ωB97M-V/SMD//B3LYP-D4 run on the aqueous cleavage of the In-As bond of In(OH)2(H2O)-AsH2 (a cluster model of InAs) by HF, 6 further explicit waters, etchant at 1 mol/L, a path on which the metal first binds the new group (remark: this method missed its lab check; includes the metal's uptake of water; the metal may hold too few waters) finished: ΔEel(separated reactants → reactant complex) = -122.0 kJ/mol, TS1 (H transfer) ΔEel vs. infinitely separated reactants = -19.8 kJ/mol, electronic energy of the first intermediate relative to the separated reactants (with the bond whole and no new group other than water on the metal) = -59.8 kJ/mol, electronic energy of transition state 2, where the indium–fluorine bond forms, relative to infinitely separated reactants = -41.2 kJ/mol, relative electronic energy of intermediate 2 with the bond uncleaved and a new ligand other than water at the metal center (separated reactants = 0) = -79.3 kJ/mol, electronic energy of TS3 (In-As bond cleavage) relative to the separated reactants = -60.4 kJ/mol
ωB97M-V/SMD//B3LYP-D4 run on Si(SiH3)2F-SiH3 + H2O2 + F⁻ in water, oxidation at the Si-Si bond (cluster model of silicon), stepwise oxidation mechanism, with 3 additional explicit waters, etchant as a preformed complex at 1 M (remark: this method missed its lab check) finished: ΔEel(separated reactants → reactant complex) = -55.9 kJ/mol, electronic energy ΔE of transition state 1 (hydrogen transfer and Si–O bond formation) referenced to the free reactants = -29.3 kJ/mol, electronic energy of the intermediate adduct with respect to the isolated reactants = -32.5 kJ/mol, electronic energy of the second transition state relative to the separated reactants (Si-O forms, Si-Si breaks, O-O breaks and 2 H transfers) = 4.1 kJ/mol, relative electronic energy of the product complex (separated reactants set to zero) = -586.6 kJ/mol
ωB97M-V/SMD//B3LYP-D4 run on oxidation by aqueous H2O2 of the Si–Si bond in silicon modeled as a Si(OH)3–Si(SiH3)3 cluster, reactants plus 3 explicit H2O, etchant conc. 1 M, multistep oxidative route (remark: this method missed its lab check) finished: ΔEel(separated reactants → reactant complex) = -48.1 kJ/mol, electronic energy ΔE of transition state 1 (hydrogen transfer and Si–O bond formation) referenced to the free reactants = 6.3 kJ/mol, electronic energy of the intermediate adduct with respect to the isolated reactants = 6.3 kJ/mol, electronic energy of the second transition state relative to the separated reactants (Si-O forms, Si-Si breaks, O-O breaks and 2 H transfers) = 28.4 kJ/mol, relative electronic energy of the product complex (separated reactants set to zero) = -566.6 kJ/mol
ωB97M-V/SMD//B3LYP-D4 run on wet-etch step in which HCl in water breaks the Zn-Te bond of the ZnTe cluster model Zn(OH)(H2O)2-TeH, 3 additional explicit water molecules, 1 M preassociated etchant, incoming ligand binds to the metal first (remark: this method missed its lab check; includes the metal's uptake of water; the metal may hold too few waters) finished: ΔEel(separated reactants → reactant complex) = -134.4 kJ/mol, electronic energy of the first transition state (Zn-Cl bond formation) relative to the separated reactants = -124.8 kJ/mol, ΔE_elec (separated reactants → INT, bond intact, new metal-bound group other than H2O) = -152.7 kJ/mol, electronic energy ΔE of the second TS (rupture of the Zn–Te bond) measured from the separated reactants = -100.4 kJ/mol, relative electronic energy of the product complex (separated reactants set to zero) = -109.8 kJ/mol
ωB97M-V/SMD//B3LYP-D4 run on aqueous reaction Al(OH)2(H2O)-OSi(OH)3 + HF (Al–O cleavage, Al silicate cluster model), 3 additional explicit waters, etchant concentration 1 mol/L, via initial coordination of the entering group to the metal (remark: this method missed its lab check; includes the metal's uptake of water; the metal may hold too few waters; forms with a further bridge, which can be much lower, were left out) finished: ΔEel(separated reactants → reactant complex) = -95.1 kJ/mol
ωB97M-V/SMD//B3LYP-D4 run on the aqueous cleavage of the Si-N bond of SiF3-NHSi(NH2)3 (a cluster model of silicon nitride) by acid hydrolysis with H3O⁺, 3 further explicit waters, etchant at 1 mol/L, associative path (remark: this method missed its lab check) finished: ΔEel(separated reactants → reactant complex) = -80.1 kJ/mol, electronic energy of the first transition state (Si-O bond formation) relative to the separated reactants = -75.1 kJ/mol, first-intermediate (adduct) electronic energy relative to the free reactants = -97.6 kJ/mol, electronic energy of the second saddle point (H transfer) relative to the separated-reactant asymptote = -93.5 kJ/mol, electronic energy ΔE of intermediate 2 (adduct) referenced to the free reactants = -125.7 kJ/mol, ΔE(TS3, H transfer) relative to isolated reactants = -83.7 kJ/mol
ωB97M-V/SMD//B3LYP-D4 run on the aqueous cleavage of the In-N bond of InF2(H2O)-NHIn(OH)2(H2O) (a cluster model of InN) by acid hydrolysis with H3O⁺, 3 further explicit waters, etchant at 1 mol/L, hydrolysis (remark: this method missed its lab check; includes the metal's uptake of water; the metal may hold too few waters; forms with a further bridge, which can be much lower, were left out) finished: ΔEel(separated reactants → reactant complex) = -172.7 kJ/mol, electronic energy of the transition state relative to the separated reactants (In-N breaks and H transfer) = -82.7 kJ/mol, relative electronic energy of the product complex (separated reactants set to zero) = -171.3 kJ/mol
ωB97M-V/SMD//B3LYP-D4 run on cleavage of the Ge–O bond by aqueous HF2⁻ in the Ge(OH)3-OGe(OH)3 cluster model of GeO2, 1 M etchant, 4 more waters treated explicitly, associative channel (remark: this method missed its lab check) finished: ΔEel(separated reactants → reactant complex) = -75.2 kJ/mol, electronic energy of the first transition state (Ge-F bond formation) relative to the separated reactants = -57.9 kJ/mol, first-intermediate (adduct) electronic energy relative to the free reactants = -82.3 kJ/mol, electronic energy of the second saddle point (H transfer) relative to the separated-reactant asymptote = -72.7 kJ/mol, electronic energy ΔE of intermediate 2 (adduct) referenced to the free reactants = -74.1 kJ/mol, electronic energy of TS3 (Ge-O bond cleavage) relative to the separated reactants = -64.1 kJ/mol
ωB97M-V/SMD//B3LYP-D4 run on wet-etch step in which HF in water breaks the Si-Ge bond of the SiGe cluster model SiH2(GeH3)-GeH3, 1 M etchant, 2 more waters treated explicitly, associative channel (remark: this method missed its lab check) finished: ΔEel(separated reactants → reactant complex) = -20.2 kJ/mol, ΔE_elec of TS1 (Si–F formation, 2 H transfers) vs. separated reactants = 51.6 kJ/mol, electronic energy of the intermediate adduct with respect to the isolated reactants = 51.6 kJ/mol, electronic energy of TS2 (Si-Ge bond cleavage and H transfer) relative to the separated reactants = 56.3 kJ/mol, relative electronic energy of the product complex (separated reactants set to zero) = -82.4 kJ/mol